When BaSr2CaSe4 (P2/m, #10) (-1% uniaxial strain along [100]) is calculated with hybrid DFT (HSE06), the longest Sr bond length in the first coordination shell is 3.197 Å and the avg. transverse strain ε_T is 0.268 %.
When Sr2Sc2O5 (C2/m) (at 10 GPa) is calculated with DFT (r2SCAN), the longest Sr bond length in the first coordination shell is 2.612 Å and the volume change is -11.18 %.
When Sr4ZrPb3O12 (P-1, #2) (-0.8% biaxial strain in the (010) plane) is calculated with DFT (r2SCAN), the longest Sr bond length in the first coordination shell is 2.938 Å and the out-of-plane strain normal to (010) is 0.687 %.